Computed values

compound & system & theory & remark & initial-state O 1s core-level binding energy shift relative to the O average in the defect-free film [eV] & O 1s binding energy shift in the initial-state approximation, relative to the same atom without the defect [eV] \\
\hline
low-density non-crystalline InGaZnO₄ (mass density 5.24 g/cm³) & O atom (bonded to 1 In, 1 Ga and 1 Zn; 3.35 Å from the defect) at an O vacancy holding one H (charge -1; as H on metal; the missing O was bonded to 2 In and 2 Zn; nearest metals In at 1.7 Å, Zn at 1.8 Å, In at 2.1 Å, Zn at 2.3 Å and Ga at 3.4 Å) & DFT (r2SCAN) & not checked against measurements; a learned potential made the glass; it may ionize in a larger cell; metals trap two of the electrons, and in HSE06 such forms are almost never as stable as charge +1; without the cell's charged background, about 0.2 eV higher per unit of positive charge; with the core hole its sign may differ & -0.48 & -0.07 \\